Computed values

* La4Pd2Sn5 (C2/m), (110) surface, 8.6 Å film: r²SCAN+SOC work function φ 3.8 eV
* Mg6CrMnO8 (P4/mmm), neutral O vacancy (next to 4 Mg and 2 Mn), 32-atom cell, from the pure elements: GGA-PBEsol formation enthalpy 5.5 eV